| formula | symmetry | system | functional | remark | result |
|---|---|---|---|---|---|
| ordered PbS$_{0.5}$Se$_{0.5}$ | - | 2D sheet | DFT-r2SCAN | - | calculated min. direct gap 1.626 eV |
| TiMoSe$_{2}$S$_{2}$ | P$\bar{6}$m2 | -2% biaxial strain in the (0001) plane | GFN1-xTB (tight binding) | doubtful: it relaxed to a cell whose proportions differ from the given one's by over 8% | volume 18.0 A^3/atom |